Within r2SCAN, Ta₅C₂N₃ (Cm) is found to have a lattice parameter a of 7.714 Å, a b of 2.981 Å and a c lattice constant of 10.04 Å. BiCu₂YO₂Se₂ (P4mm) was studied in r2SCAN, where its lattice parameter a equals 3.891 Å and its c lattice constant equals 8.880 Å. La-site Sr (SrLa) in FeLa₂NaO₆ (R-3) (1/6 substitution) was studied in r2SCAN, where its lattice parameter a equals 5.680 Å, its c lattice constant equals 13.21 Å, its ⟨d⟩ from the doped site to its 9 NNs equals 2.729 Å and its relative change in volume per atom equals 0.417 %. Within r2SCAN, Ag-site Cu (CuAg) in InAgMg₂Se₄ (Cm) (1/4 substitution) is found to have a lattice parameter a of 15.47 Å, a b of 4.243 Å, a c lattice constant of 7.340 Å, a ⟨d⟩ from the doped site to its 4 NNs of 2.451 Å and a relative change in volume per atom of -1.628 %. GaNiFe₂ (P4/mmm) was studied in PBEsol, where its lattice parameter a equals 3.481 Å and its c lattice constant equals 3.780 Å. Within r2SCAN, Cu-site Ni (NiCu) in AlCuCoTi (F-43m) (1/8 substitution) is found to have a lattice parameter a of 5.870 Å, a ⟨d⟩ from the doped site to its 8 NNs of 2.535 Å and a relative change in volume per atom of -0.440 %. Pt₂Mo (Cmmm) was studied in r2SCAN, where its lattice parameter a equals 4.464 Å, its b equals 7.726 Å, its c lattice constant equals 2.675 Å, its density equals 17.50 g cm⁻³, its mean nearest-neighbor separation equals 2.609 Å and its avg. distance from Mo to its 14 NNs equals 2.870 Å. Within r²SCAN+rVV10, ordered WSe₀.₅Te₁.₅ (Pmc2₁) is found to have a lattice parameter a of 3.477 Å, a b of 6.018 Å, a c lattice constant of 14.07 Å, a density of 9.355 g cm⁻³, a mean nearest-neighbor separation of 2.628 Å and an average layer spacing d_avg of 7.036 Å.